Simulation summary

[HSE06] cubic Sc₂O₃, B incorporated on the Sc sublattice (B_Sc), on the 24d site with 6 O neighbours at a mean 2.12 Å (remark: the carriers may be the host's own; a charge may not be stable): most positive thermodynamically stable charge state = 4 e